{"compound": "CuPd(110) deposited on Ta₂O₅(100) (B-type pentoxide type)", "method": "r2SCAN+rVV10", "remark": "this method failed a lab check: a work of adhesion's change between two substrates", "work of separation [J/m²]": 1.07, "work of adhesion (at most twice the metal's surface energy) [J/m²]": 1.07, "contact angle [degrees]": 117}
{"compound": "hexagonal Co(0001)/cubic Mg₂Sn(111) stack", "method": "r2SCAN+rVV10", "remark": "this method failed a lab check: work of separation", "work of separation [J/m²]": 1.85}